| compound | symmetry | case | method | vacuum work function [eV] |
|---|---|---|---|---|
| Ti4Mo | I4/m | (101) slab, 8.7-Å-thick slab | SCAN+rVV10 | 3.8 |